Task: estimate the HSE06 result for TlGaO2 (space group Ima2, orthorhombic).
Answer: calculated Eg^dir 3.483 eV

Q: What does r²SCAN+D3(BJ) give for InSb (space group C2/m) (remark: doubtful: it includes the strain energy of another functional's geometry)?
A: The heat of formation is 0.13 eV/atom.
In the lab, InSb (F-43m) shows a formation enthalpy of -30.5 kJ/mol (298.15 K).

Task: estimate the LDA result for Cs2LiCoC6N6 (space group Fm-3m) (remark: doubtful: it includes the strain energy of another functional's geometry).
Answer: heat of formation -0.21 eV/atom

Task: estimate the r²SCAN result for WSn2O6 (space group P42/mnm).
Answer: n at 589 nm 1.664, n at 193 nm 1.656 and extinction coefficient at 193 nm 0.890

Q: What does PBEsol give for La4Cu4O4SSe3 (space group P4mm, tetragonal)?
A: The calculated Eg^dir is 1.482 eV.

Q: What does ωB97X give for TiSnPtS6 (space group P3m1) (+0.8% biaxial strain in the (0001) plane)?
A: The calculated band-gap energy is 5.21 eV.

Task: estimate the r²SCAN result for Rb6Fe2O5 (space group Cm, monoclinic).
Answer: atomic volume 22.5 Å^3/atom

Q: What does vdW-DF3-opt2 give for C14H10In2Cl4O4 (space group P-1, triclinic) (remark: doubtful)?
A: The average electron effective mass is 2.95 m₀.

Task: estimate the r²SCAN result for Sr2HfNiO6 (space group Fm-3m).
Answer: atomic volume 11.9 Å^3/atom

Q: What does r²SCAN give for Ir8Ge (space group I4/mmm, tetragonal) ((110) plane strained biaxially by +2%)?
A: The density of states within about 0.2 eV of the Fermi energy is 1.128 states/eV per atom, the energy relative to the unstrained structure is 12.32 meV per atom and the mean in-plane stress σ∥ (positive = tensile) is 6.710 GPa.

Task: estimate the MACE-MPA-0 (machine-learned potential) result for CoInCu4 (space group Pm, monoclinic) (remark: without LO-TO splitting).
Answer: maximum zone-center phonon frequency (no LO-TO splitting) 246 cm^-1

Q: What does PBEsol give for CaRhO6Br (space group P312)?
A: The minimum optical phonon frequency ω_min at the Γ point (imaginary modes negative) is 170.6 cm^-1.